Computed values

1. Si(111), with one H on each top Si atom, then modified (H replaced by F: 2.6 per nm²), recoil ejection of F from the surface, kick along the outward normal to the F atom, which has 1 F-Si bond to the surface and is outermost, 1.15 nm² cell at 0 K, one trajectory after a recoil of 6.659 eV: r²SCAN molecular dynamics normal kinetic energy of the F atom at 6.87 fs 5.00 eV, normal kinetic energy of the F atom at 15.18 fs 3.16 eV, normal kinetic energy of the F atom at 24.18 fs 2.01 eV, normal kinetic energy of the F atom at 36.18 fs 1.32 eV, normal kinetic energy of the F atom at 51.18 fs 0.98 eV, normal kinetic energy of the F atom at 67.68 fs 0.80 eV